Calculated properties

Formula & Case & Method & Attractive force drawing Mg back to the surface after 37.94 fs [eV/Å] & Attractive force drawing Mg back to the surface after 45.22 fs [eV/Å] & Attractive force drawing Mg back to the surface after 55.34 fs [eV/Å] & Attractive force drawing Mg back to the surface after 66.87 fs [eV/Å] & Attractive force drawing Mg back to the surface after 77.29 fs [eV/Å] \\
\hline
fluorinated MgO(111), with 13.1 bridging F per nm² & recoil ejection of Mg from the surface, kick along the outward normal to the Mg atom, which has 3 Mg-O and 3 Mg-F bonds to the surface and lies 0.96 Å below the highest atom, 0.91 nm² cell at 0 K, one trajectory after a recoil of 16.58 eV & r²SCAN molecular dynamics & 3.47 & 2.50 & 1.48 & 0.73 & 0.34 \\